Computed values

Compound  System  Theory  Remark  Smallest bonded N–C distance [Å]  d<sub>max</sub>(N–C) [Å]  Bonded N–Ta distance [Å]  N–Ti bond length to the surface [Å]  Height relative to the topmost heavy atom of the surface before adsorption [Å]
clean anatase TiO<sub>2</sub>(101)  N atom (in C8H24N4Ta; bonded to 2 C and Ta, and to Ti of the surface; one of 3 alike) of the adsorbed product of the step Ta(NMe2)5 → Ta(NMe2)4* + NMe2*, coverage 0.86 × 10¹⁴ cm⁻²  r2SCAN+rVV10  the product may have lower forms  1.46  1.47  2.32  2.14  1.4